Computed values

formula	system	method	remark	result
amorphous In-Ga-Zn oxide (In:Ga:Zn = 1:3:2)	O atom (bonded to 2 Ga and 1 Zn; to 3 Ga and 1 Zn without the defect; 2.89 Å from the defect) at interstitial H (charge +1; as a hydroxyl; nearest metals Zn at 2.2 Å, Zn at 2.4 Å, In at 2.6 Å, Zn at 2.6 Å and Ga at 2.9 Å)	r²SCAN	such values missed their lab check; a learned potential made the glass; the sign means little, as η is near 1	¹⁷O NMR quadrupolar coupling parameter C_Q -3.01 MHz; quadrupolar asymmetry 0.93
hydroxylated bixbyite Y₂O₃(111) surface with 3.1 bridging OH groups per nm²	reacted acetic acid (split into C2H3O2 (on Y) and H (on O)), coverage 0.52 per nm²	r²SCAN on r²SCAN+rVV10 geometries	other products may be lower	adsorbate-induced VL shift vs. the surface before adsorption -0.01 eV
aqueous-phase [Mn(H₂PO₄)(H₂O)₅]2+	octahedral, quintet, ligand bound by 1 phosphoryl O, protonated at phosphoryl O ×2; ligand, in any protonation state: phosphate	B3LYP-D4/C-PCM with no outer waters	-	Mn–O bond length to the phosphoryl donor 1.845 Å; shortest Mn–O(water) distance 1.975 Å; longest Mn–OH2 bond length 2.200 Å
diamond-cubic germanium	vacancy–F complex (V_Ge–Fᵢ), at the measured lattice, charge -3	r²SCAN	such values missed their lab check; one k-point can split like atoms by about 0.3 eV	mean Ge 2p BE shift vs. defect-free bulk in the initial-state approximation (2 atoms 2.3 Å from the defect centre, lower-valued of 2 groups at this distance) -1.14 eV; initial-state Ge 2p core-level binding energy shift relative to the pristine crystal for an atom 2.3 Å from the defect center (higher value of 2 inequivalent site types at that distance) -1.05 eV; initial-state Ge 2p BE shift vs. pristine bulk (one atom, 2.4 Å from defect center) -0.30 eV; initial-state Ge 2p BE shift vs. pristine bulk (one atom, 3.6 Å from defect center) -0.57 eV; mean Ge 2p BE shift vs. defect-free bulk in the initial-state approximation (2 atoms 3.7 Å from the defect centre, lower-valued of 2 groups at this distance) -0.62 eV; initial-state Ge 2p core-level binding energy shift relative to the pristine crystal, averaged over 2 atoms at 3.7 Å from the defect center (higher value of 2 inequivalent site types at that distance) -0.49 eV
the reaction SiH2I2* → SiH2I* + I* on Si-terminated TaSi2(10-12) precovered with 3.9 N(CH3)2 per nm²	1.53 nm² cell	harmonic transition-state theory on rev-vdW-DF2	this method missed its lab check on clean surfaces' barriers; the layer rearranges into a higher form than its reference, and a lower one may exist; any barrier to entering the layer is left out; only an estimate, as no saddle converged	log₁₀ of the reaction probability per gas-surface collision at 300 °C, without blocking by the layer -8.5
gas-phase protolysis Cu(hfac)(cod) + CH3OH → Cu(CH3O)(cod) + Hhfac	Hhfac: hexafluoroacetylacetone (enol), cod: 1,5-cyclooctadiene, hfac: hexafluoroacetylacetonate	collision-limit rate theory on ωB97M-V//ωB97X-D3(BJ)	this method missed its lab check on rates; no saddle was found, and the real rate may be far lower	upper bound on log10(k_∞/cm³ molecule⁻¹ s⁻¹) at 100 °C -29.0; upper bound on log10(k_∞/cm³ molecule⁻¹ s⁻¹) at 200 °C -24.5; upper bound on log10(k_∞/cm³ molecule⁻¹ s⁻¹) at 300 °C -21.5; upper bound on log10(k_∞/cm³ molecule⁻¹ s⁻¹) at 400 °C -19.5
hydroxylated bixbyite In2O3(111), with 3.4 bridging OH per nm²	reaction O-H* + Si2Cl6 → O-Si(SiCl3)Cl2* + HCl (first ligand exchange; SiCl3 = trichlorosilyl), 1.78 nm² cell	ωB97M-V//r²SCAN+rVV10	not checked against measurements; a more strongly bound state lies off this path	adsorption energy before reaction, E(adsorbed) − E(separated) -1.68 eV
diamond (carbon)	substitutional Gd, neutral, 1 unpaired electron	r²SCAN	its structure depends on the supercell's size	d(Gd–C) for the 2 closest C atoms 1.97 Å; 3rd shortest Gd–C interatomic distance 2.04 Å; 4th shortest Gd–C interatomic distance 2.06 Å